We ran PBEsol at r²SCAN's lattice on the Cᵢ–Hᵢ complex in c-Si (charge -1, C1 symmetry, local vibrational mode: the highest of 6, mainly a stretch of C-H) and found that its harmonic frequency calculated in the 64-atom host supercell with one k-point is 2769 1/cm.